We ran r2SCAN on HSE06 geometries on a S-vacancy complex (S_C–v_C) in cubic diamond (C) (charge -1, spin 1/2, about D3d symmetry, nucleus: C with 4 C at 1.54 to 1.56 Å, 3.13 Å from the atom with the most spin, mean of 6 alike) (remark: in a test radical the isotropic part was over 25% off the all-electron value) and found that its carbon-13 contact hyperfine coupling is 8.95 MHz and its axial component b of the carbon-13 hyperfine tensor (A∥ = a + 2b) is 2.13 MHz.
We ran DD-PBE0 on HSE06 geometries on the B–Ga complex (B_Si–Ga_Si) in 4H-SiC in P63mc (4H polytype, charge -1, spin 1/2, on the hexagonal site of Si and the hexagonal site of Si, about C1 symmetry, nucleus: C with 1 B at 1.82 Å and 3 Si at 1.88 to 1.89 Å, 2.72 Å from the atom with the most spin) and found that its carbon-13 contact hyperfine coupling is 39.7 MHz, its axial component b of the carbon-13 hyperfine tensor (A∥ = a + 2b) is 11.4 MHz and its site spin magnetisation (Voronoi-cell integration) is 0.110 electrons.